Formula, Space group, System, Theory, Remark, Result, experimental value
Bi2Ti4O11, C2/m, -, DD-RSH-CAM+SOC, -, calculated VBM–CBM gap 4.1 eV, "Bi2Ti4O11 (monoclinic, C2/c): optical gap 3.24 eV (powder, UV-Vis diffuse reflectance)"
B2PAs, P-4m2, under 12 GPa, r2SCAN+D3(BJ), -, calculated lowest direct band-gap energy E_dir 1.407 eV, -
NbWSSe3, P3m1, -, r2SCAN+D3(BJ), -, N(E) within ~0.2 eV of E_F 0.501 states/eV per atom, -
Ti2PtPdGa2, P-6m2, -, PET-MAD-S 1.6 (machine-learned potential), -, second-order elastic constant C44 37.59 GPa; ν_VRH 0.340; v_L (polycrystal) 4.735 km/s; polycrystalline transverse sound velocity 2.331 km/s; Θ_D (elastic) 315.0 K, -
trigonal AgC2N3, P3121, -, DFT (PBEsol), -, "relative permittivity ε_r (electronic contribution, averaged over directions) 4.025; orientationally averaged refractive index in the long-wavelength limit 2.006; linear birefringence (e-ray index minus o-ray index) 0.733", -
PdAuIn2, P-3m1, -, r2SCAN meta-GGA, -, a-axis length 4.228 angstrom; cell parameter along the c axis 5.489 angstrom; density ρ 10.42 g cm⁻³; average nearest-neighbor distance ⟨d_NN⟩ 2.751 angstrom, -
Cs2SnCl2I2, I4/mmm, -, TASK, -, electron effective mass 0.33 m0, -
Y4Cu4O4SSe3, P4mm, -, r2SCAN meta-GGA, -, electron effective mass 0.30 m0, -
L12 NbRu3, Pm-3m, "-2.4% biaxial strain in the (111) plane, other dimensions held", DFT (PBEsol), without LO-TO splitting, highest phonon wavenumber at q = 0 (without LO–TO splitting) 245 cm⁻¹, -
V2MoMn, P4/mmm, -, DFT (PBEsol), -, density ρ 8.201 g cm⁻³; average nearest-neighbor distance ⟨d_NN⟩ 2.533 angstrom; mean Mn–neighbor distance (8 nearest neighbors) 2.513 angstrom, -
AuTaO3, R-3c, -, N12, -, second-order elastic constant C13 185.7 GPa; second-order elastic constant C33 288.4 GPa; second-order elastic constant C44 103.6 GPa; ν_VRH 0.345; v_L (polycrystal) 5.180 km/s; polycrystalline transverse sound velocity 2.519 km/s, -
Mo3W2Al, P4/mmm, -, PET-OMat-S (machine-learned potential), -, Hill shear modulus 85.14 GPa; VRH Young's modulus 226.8 GPa; second-order elastic constant C11 347.9 GPa; second-order elastic constant C12 168.6 GPa; second-order elastic constant C13 175.6 GPa; second-order elastic constant C33 293.4 GPa, -